Simulation summary

| Compound | Space group | Functional | Calculated bandgap [eV] |
|---|---|---|---|
| LiO3 | No. 44 | DFT (PBEsol) | 0.00 |